Computed values

an isolated pair of neutral Re and Hg atoms, lowest electronic state found, relative to the separate atoms by scalar-relativistic MP2 (remark: not checked against measurements; lacks spin-orbit coupling, which matters here) => pair interaction energy at an interatomic distance of 2.4 Å 1.067 eV, pair interaction energy at an interatomic distance of 2.6 Å 0.355 eV, pair interaction energy at an interatomic distance of 2.8 Å 0.031 eV
isolated system of one neutral manganese atom and one neutral lanthanum atom, lowest electronic state found, relative to the separate atoms by scalar-relativistic r2SCAN (remark: not checked against measurements) => pair interaction energy at an interatomic distance of 0.3 Å 8665.8 eV, pair interaction energy at an interatomic distance of 0.35 Å 5836.1 eV, pair interaction energy at an interatomic distance of 0.4 Å 4087.9 eV, pair interaction energy at an interatomic distance of 0.45 Å 2906.6 eV, pair interaction energy at an interatomic distance of 0.5 Å 2070.7 eV, pair interaction energy at an interatomic distance of 0.6 Å 1112.6 eV
isolated system of one neutral sodium atom and one neutral gold atom, lowest electronic state found, relative to the separate atoms by scalar-relativistic Hartree-Fock (remark: not checked against measurements) => pair interaction energy at an interatomic distance of 2 Å 0.907 eV, pair interaction energy at an interatomic distance of 2.2 Å -0.256 eV
isolated system of one neutral zirconium atom and one neutral tellurium atom, lowest electronic state found, relative to the separate atoms by scalar-relativistic ωB97M-V (remark: not checked against measurements) => pair interaction energy at an interatomic distance of 0.8 Å 610.5 eV, pair interaction energy at an interatomic distance of 0.9 Å 383.7 eV, pair interaction energy at an interatomic distance of 1 Å 252.1 eV, pair interaction energy at an interatomic distance of 1.1 Å 170.2 eV, pair interaction energy at an interatomic distance of 1.2 Å 116.3 eV, pair interaction energy at an interatomic distance of 1.3 Å 79.56 eV